Computed values

1. AgSb2Se6 in P-31m, #162: r2SCAN+rVV10 theoretical density 6.47 g/cm^3, energy relative to competing phases 105 meV per atom, cohesive energy (E_coh) 2.86 eV per atom, DOS at the Fermi level 0.47 per eV per atom
2. W32Mo2N35 in Cmmm, #65: r2SCAN theoretical density 13.74 g/cm^3, energy relative to competing phases 35 meV per atom, cohesive energy (E_coh) 6.74 eV per atom, DOS at the Fermi level 0.26 per eV per atom
3. Ti2AsH in Cmcm, #63: r2SCAN theoretical density 5.57 g/cm^3, energy relative to competing phases 3 meV per atom, DOS at the Fermi level 0.31 per eV per atom
4. alpha-magnesium orthogermanate: r2SCAN+rVV10 theoretical density 4.09 g/cm^3, energy relative to competing phases 30 meV per atom, cohesive energy (E_coh) 5.31 eV per atom [measured: density 4.029 g/cm³ (olivine, single crystal, 298 K)]
5. LiHf4Ta14Re16Bi4 in Cm: r2SCAN theoretical density 16.41 g/cm^3, energy relative to competing phases 25 meV per atom, cohesive energy (E_coh) 7.31 eV per atom, DOS at the Fermi level 0.29 per eV per atom
6. Sc2TeSe2 in R-3m, #166: r2SCAN+rVV10 theoretical density 4.84 g/cm^3, energy relative to competing phases 76 meV per atom, cohesive energy (E_coh) 4.99 eV per atom
7. cubic dicalcium silicide: r2SCAN theoretical density 1.96 g/cm^3, energy relative to competing phases -43 meV per atom, cohesive energy (E_coh) 3.49 eV per atom [measured: Ca2Si (PbCl2 type, Pnma): density 2.17 g/cm³]
8. Th2Pt2In in P4/mbm, #127: r2SCAN theoretical density 13.34 g/cm^3, energy relative to competing phases -29 meV per atom, cohesive energy (E_coh) 6.33 eV per atom, DOS at the Fermi level 0.63 per eV per atom
9. Cs4Zr15C12O6 in P-3: r2SCAN+rVV10 theoretical density 4.04 g/cm^3, energy relative to competing phases 36 meV per atom, cohesive energy (E_coh) 7.04 eV per atom, DOS at the Fermi level 0.16 per eV per atom
10. Ba2Gd7Sb5Te4 in I4/mmm: r2SCAN theoretical density 6.92 g/cm^3, energy relative to competing phases 90 meV per atom, cohesive energy (E_coh) 4.51 eV per atom, DOS at the Fermi level 0.33 per eV per atom
11. La17GdO24Cl6 in P1, #1: r2SCAN theoretical density 5.38 g/cm^3, energy relative to competing phases 51 meV per atom, cohesive energy (E_coh) 6.63 eV per atom
12. ScRh3Ge2 in Imma, #74: LDA theoretical density 8.82 g/cm^3, energy relative to competing phases 120 meV per atom, DOS at the Fermi level 0.15 per eV per atom
13. Pb5Bi4Te5 in Imm2, no spin: r2SCAN+rVV10 theoretical density 8.63 g/cm^3, cohesive energy (E_coh) 3.05 eV per atom
14. MgRu4Os2Al2Si7 in P-1, #2: r2SCAN theoretical density 7.82 g/cm^3, energy relative to competing phases -6 meV per atom, cohesive energy (E_coh) 5.79 eV per atom
15. CoNi2Ge4 in C2/m, #12: r2SCAN theoretical density 7.90 g/cm^3, energy relative to competing phases 58 meV per atom, cohesive energy (E_coh) 4.34 eV per atom, DOS at the Fermi level 0.46 per eV per atom
16. Eu3Sc4O9 in R3: r2SCAN theoretical density 5.98 g/cm^3, cohesive energy (E_coh) 6.53 eV per atom